First-principles data

unsupported 6-cation-layer HfO2 (001) slab cleaved from the monoclinic P21/c phase, unpassivated slab, 2×1 in-plane supercell, 2 Al in place of Hf and 1 missing O per 53 Å², dopants in the second cation plane; PBEsol on r2SCAN+rVV10 geometries (remark: the same calculation in r2SCAN+rVV10 missed its lab check); solute segregation energy E_segr from the film's mid-thickness (negative for favourable segregation) -0.583 eV per Al
a free-standing (110) film of 6 cation layers cut from rutile (P42/mnm) TiO2, 2×1 cell, bare, doped with 2 Al for Ti and 1 O vacancy per 38 Å² cell, dopants in the second cation layer; LDA on r2SCAN+rVV10 geometries (remark: the same calculation in r2SCAN+rVV10 missed its lab check); solute segregation energy E_segr from the film's mid-thickness (negative for favourable segregation) 0.028 eV per Al
freestanding (100)-oriented ZrO2 thin film 6 cation layers thick, cut from the ferroelectric orthorhombic Pca2_1 phase, polar axis along c, 1×2 cell, no passivation, 1 Zr replaced by Al and 1 O replaced by F per 51 Å² cell, dopants in the second cation layer from the surface; r2SCAN on r2SCAN+rVV10 geometries (remark: the same calculation in r2SCAN+rVV10 missed its lab check; the doped film is only metastable with the dopants in the middle); solute segregation energy E_segr from the film's mid-thickness (negative for favourable segregation) -0.512 eV per Al